Formula & Symmetry & System & Theory & Remark & f_res,min from the phonon scattering phase shifts, sharp or broad resonance [THz] \\
\hline
3C-SiC & F-43m & Sr on C's site, charge +4 & r2SCAN + T-matrix & not checked against measurements; the defect's scattering is probably a little low; a charged defect's resonance can depend on the cell's size; rough, as an atom is too loosely held to be harmonic & 1.4 \\
monoclinic ZrO2 & P21/c & vacancy on O's site, threefold O site, charge +2 & r2SCAN + T-matrix & not checked against measurements; the defect's scattering is probably a little low; a charged defect's resonance can depend on the cell's size; the host's anharmonic force constants fit less well than usual; a lower structure may have been missed; this charge state may not be the stable one & 8.2 \\